## zinc-blende BP (F-43m), interstitial Pt
r2SCAN results
remark: the spin is unsure; a lower state may be missing
unpaired electrons (charge +2): 0.0
unpaired electrons (charge +1): 1
unpaired electrons (charge 0): 0.0
local moment on the Pt atom (charge +1, in its PAW sphere): 0.10 μB

## HfZrO4 (HZO) (#2), Be-for-Hf substitution, alloy with an ordered atomic arrangement
r2SCAN results
unpaired electrons (charge +2): 0.0
unpaired electrons (charge +1): 1
unpaired electrons (charge 0): 0.0
unpaired electrons (charge -1): 1
unpaired electrons (charge -2): 0.0

## AlGa3P4 (#215), Ta-for-Al substitution, alloy with an ordered atomic arrangement
r2SCAN results
remark: the spin is unsure
unpaired electrons (charge +2): 0.0
unpaired electrons (charge +1): 1
unpaired electrons (charge 0): 2
local moment on the Ta atom (charge +1, in its PAW sphere): 0.59 μB
local moment on the Ta atom (charge 0, in its PAW sphere): 1.09 μB

## Al7GaN8 (#8), Pb-for-Ga substitution, alloy with an ordered atomic arrangement
r2SCAN results
unpaired electrons (charge +1): 0.0
unpaired electrons (charge 0): 1
unpaired electrons (charge -1): 0.0
local moment on the Pb atom (charge 0, in its PAW sphere): 0.15 μB

## luzonite AlGa3As4 (#215), Ti interstitial, alloy with an ordered atomic arrangement
r2SCAN results
remark: the spin is unsure; a lower state may be missing
unpaired electrons (charge +2): 2
unpaired electrons (charge +1): 3
local moment on the Ti atom (charge +2, in its PAW sphere): 1.41 μB
local moment on the Ti atom (charge +1, in its PAW sphere): 1.78 μB

## Al7ScN8 (#8), Ir-for-Sc substitution, alloy with an ordered atomic arrangement
r2SCAN results
remark: the spin is unsure
unpaired electrons (charge +3): 1
unpaired electrons (charge +2): 0.0
unpaired electrons (charge +1): 1
unpaired electrons (charge 0): 2
unpaired electrons (charge -1): 3
unpaired electrons (charge -2): 2

## CdTe (cadmium telluride), Nb-for-Cd substitution
r²SCAN+rVV10 results
remark: the spin is unsure
unpaired electrons (charge +2): 1
unpaired electrons (charge +1): 2
unpaired electrons (charge 0): 3
local moment on the Nb atom (charge +2, in its PAW sphere): 0.81 μB
local moment on the Nb atom (charge +1, in its PAW sphere): 1.45 μB
local moment on the Nb atom (charge 0, in its PAW sphere): 1.89 μB

## α-quartz germanium oxide (#152), Be-for-Ge substitution
r2SCAN results
remark: the spin is unsure
unpaired electrons (charge +3): 1
unpaired electrons (charge +2): 2
unpaired electrons (charge -1): 1
unpaired electrons (charge -2): 0.0
local moment on the Be atom (charge +3, in its PAW sphere): 0.01 μB
local moment on the Be atom (charge +2, in its PAW sphere): 0.00 μB

## Ga7AlAs8 (F-43m), C on Al's site, an ordered alloy
r2SCAN results
unpaired electrons (charge +1): 0.0
unpaired electrons (charge 0): 1
unpaired electrons (charge -1): 0.0
local moment on the C atom (charge 0, in its PAW sphere): 0.13 μB

## ZnInGaO4 (indium gallium zinc oxide) (#160), Sr-for-In substitution
r2SCAN results
unpaired electrons (charge +1): 0.0

## ZnTe (F-43m), Rh on Zn's site
r²SCAN+rVV10 results
remark: the spin is unsure
unpaired electrons (charge 0): 3
unpaired electrons (charge -1): 2
unpaired electrons (charge -2): 1
local moment on the Rh atom (charge 0, in its PAW sphere): 1.63 μB
local moment on the Rh atom (charge -1, in its PAW sphere): 1.26 μB
local moment on the Rh atom (charge -2, in its PAW sphere): 0.69 μB

## Al8SbAs7 (#216), Zr-for-Al substitution, ordered alloy, 16e Wyckoff site, 4-fold As coordination, average bond length 2.48 Å
r2SCAN results
unpaired electrons (charge +1): 0.0
unpaired electrons (charge 0): 1